Calculated properties

W (Pm-3n), Mn diffusing by the vacancy mechanism, on W's site, paired with a vacancy of W by DFT-r2SCAN -> q_Bader(Mn) at the transition state 0.24 e, Mn magnetic moment at the saddle point 2.68 μ_B, relaxation volume at the saddle point -9.3 Å3, minimum Mn-W distance at the transition state 2.47 Å
one Mn atom adsorbed on 2% biaxially tensile-strained free-standing pristine monolayer 1H-WSe2, where it lands by r²SCAN+rVV10 -> QTAIM charge of Mn 0.70 e, shortest manganese–selenium distance 2.64 Å, shortest manganese–tungsten distance 3.30 Å
NiSi2 (Fm-3m), Mn_i migration by DFT-r2SCAN -> QTAIM charge of Mn in the ground-state configuration 0.24 e, Mn magnetic moment in the lowest-energy configuration 1.63 μ_B, defect relaxation volume in the ground state 5.2 Å3, shortest Mn–Si interatomic distance in the most stable configuration 2.41 Å, shortest Mn–Ni interatomic distance in the most stable configuration 2.74 Å
Pd2Si (P-62m), Mn migration by the interstitial mechanism by DFT-r2SCAN -> QTAIM charge of Mn in the ground-state configuration 0.83 e, Mn magnetic moment in the lowest-energy configuration 4.07 μ_B, defect relaxation volume in the ground state 17.5 Å3, shortest Mn–Pd interatomic distance in the most stable configuration 2.50 Å, shortest Mn–Si interatomic distance in the most stable configuration 2.61 Å
Nb4N3 (I4/mmm), Mn diffusing by the vacancy mechanism, on Nb's site, paired with a vacancy of Nb by DFT-r2SCAN -> q_Bader(Mn) at the transition state 0.83 e, Mn magnetic moment at the saddle point 3.39 μ_B, relaxation volume at the saddle point -5.0 Å3, minimum Mn-N distance at the transition state 2.05 Å
RhSi (Pnma), Mn on Rh's site by DFT-r2SCAN -> q_Bader(Mn) 0.55 e, local magnetic moment on Mn 2.97 μ_B, relaxation volume 0.2 Å3, closest Mn-Si contact 2.43 Å, closest Mn-Rh contact 2.75 Å
an extra Mn atom in amorphous Si2N2O, charge +1, mean over cells' lowest sites by DFT-r2SCAN (remark: a learned potential made the glass; the guest binds to a flaw of the glass in some cells) -> QTAIM charge of Mn 1.25 e, net spin moment 4 μ_B
Ni2Si (Pnma), added Mn atom, having taken the site of one Ni, which it pushed off by DFT-r2SCAN -> q_Bader(Mn) 0.74 e, local magnetic moment on Mn 3.34 μ_B, relaxation volume 21.9 Å3, closest Mn-Si contact 2.45 Å, closest Mn-Ni contact 2.59 Å
Mn_i in a-SiCN:H ([H] = 39 at.%), charge 0, mean over cells by DFT-r2SCAN (remark: the glass is a bond-switching model) -> Bader charge of Mn at the highest-energy point of the migration path 0.91 e, M_tot (migration transition state) 5 μ_B, d_min(Mn–X), X = any atom, migration saddle point 1.74 Å, host strain energy at the saddle point of the hop 4.16 eV
TiN (Fm-3m), cleavage fracture on a (100) plane decorated with Mn_Ti substitutional defects, 2.79 Mn per nm² or 1 per 4 primitive cells of the plane, neutral cell, cut between atomic planes 2.12 Å apart, with Ti and N outermost on both sides, with Mn in the crystal before cleaving by DFT-r2SCAN -> q_Bader(Mn) 1.35 e, closest Mn-N contact 2.147 Å, local magnetic moment on Mn 3.91 μ_B, expansion perpendicular to the sheet 0.05 Å